Calculated properties

* Pr9Sb5O5 [P4/n], 121Sb Mössbauer spectrum: r2SCAN+rVV10 ⟨δ⟩ relative to InSb 1.41 mm/s
* Zr₂Ir₃Al [No. 194]: DFT (r2SCAN) DOS at the Fermi level (SOC included) 0.73 per eV per atom, cohesive energy including spin-orbit coupling 6.63 eV/atom